Crystal  Space group  Case  Method  Result
hexagonal perovskite BaNiO3  -  -  HSE06 hybrid DFT  theoretical largest Eg near the Fermi energy 3.169 eV; theoretical HOMO-LUMO energy gap ΔEHL 3.169 eV
AuPd2Zr2  Cmcm  -  HSE06 hybrid DFT  N(E) within ~0.2 eV of EF 0.504 states/eV per atom
BeCd2SeTe2  Imm2  (010) surface, 4.3 Å film  TASK  CBM depth below vacuum 2.0 eV
Zr2ZnN  R-3m  -  r2SCAN meta-GGA  lattice constant a 3.278 Å; lattice constant c 20.73 Å